{"compound": "α-cristobalite SiO2(101) with 4.9 single silanols per nm²", "system": "band of the Si-O stretch of OH bonded to Hf and Si (one mode per cell) at the reacting site before the step O-HfCl3* + NH3 → O-HfCl2(NH2)* + HCl (earlier: HfCl4 binds at O-H and loses Cl as HCl), 1.6 nm² cell", "method": "r2SCAN+rVV10", "remark": "not checked against measurements; less sure, as it couples to atoms that were held", "IIR per cell (E ⊥ surface) [km/mol]": 40}
{"compound": "adsorbate-free (0001) surface of the α polymorph of Al2O3", "system": "band of the torsion of CH3 bonded to Si (mixed with the motion of the slab's own bonds; the higher in wavenumber of 2 such; one mode per cell) at the reacting site after the step SiMe3Cl → SiMe3* + Cl*, 1.4 nm² cell", "method": "PBEsol", "remark": "not checked against measurements; other bonds also changed, which the equation doesn't show; the product may have lower forms; less sure, as it couples to atoms that were held; rough, from few k-points", "IIR per cell (in-plane, x + y) [km/mol]": 42}
{"compound": "β-phase Si3N4 (0001) surface with areal densities of 6.0 NH2/nm² and 6.0 NH/nm²", "system": "band of the N-H stretch of weakly hydrogen-bonded NH bonded to Hf and Si (one mode per cell) at the reacting site after the step N-Hf(NH2)(NMe2)2* + NH3 → N-Hf(NH2)2(NMe2)* + HNMe2 (earlier: Hf(NMe2)4 binds at N-H and loses NMe2 as HNMe2, then NH3 replaces the grafted group's NMe2 with NH2, releasing HNMe2), 1.5 nm² cell", "method": "PBEsol", "remark": "not checked against measurements; another conformer than in r2SCAN+rVV10; the product may have lower forms", "IIR per cell (E ⊥ surface) [km/mol]": 3.2}
{"compound": "bare Si(001)-2×1", "system": "band of the symmetric Si-Cl stretch of Cl bonded to Si (mixed with the motion of the slab's own bonds; Ge-Si stretch of Si bonded to three Cl and Ge; the lower in wavenumber of 2 such; one mode per cell) at the reacting site after the step SiHCl3(g) → SiCl3* + H* (at the two atoms of one dimer (bare Si and bare Ge)), 2.4 nm² cell", "method": "r2SCAN+rVV10", "remark": "not checked against measurements; the product may have lower forms; less sure, as it couples to atoms that were held", "IIR per cell (E ⊥ surface) [km/mol]": 0.2}
{"compound": "bare Mo(110)", "system": "band of the antisymmetric deformation of CH3 bonded to three Mo (mixed with the umbrella of CH3 bonded to three Mo; the lower in wavenumber of 2 such; one mode per cell) at the reacting site after the step InMe3 → InMe2* + Me*, 1.1 nm² cell", "method": "rev-vdW-DF2", "remark": "not checked against measurements; the product may have lower forms", "IIR per cell (E ⊥ surface) [km/mol]": 2.5}
{"compound": "NH2/H-terminated AlN(10-10) (one NH2 on each surface Al, one H on each surface N)", "system": "band of the antisymmetric Si-C stretch of CH3 bonded to Si (mixed with the rock of CH3 bonded to Si; 2 modes per cell) at the reacting site after the step N-H* + SiMe3(NMe2) → N-SiMe3* + HNMe2, 0.9 nm² cell", "method": "PBEsol", "remark": "not checked against measurements; the product may have lower forms", "IIR per cell (E ⊥ surface) [km/mol]": 0.7}
{"compound": "a-InGaZnO4 (6.9 OH/nm²)", "system": "band of the torsion of CH3 bonded to C (2 modes per cell) at the reacting site before the step O-SiH2(NHtBu)* + H2O → O-SiH2(OH)* + tBuNH2 (earlier: SiH2(NHtBu)2 binds at O-H and loses NHtBu as tBuNH2), 1.2 nm² cell", "method": "r2SCAN+rVV10", "remark": "not checked against measurements; one small patch, and a learned potential made the glass", "IIR per cell (E ⊥ surface) [km/mol]": 0.0}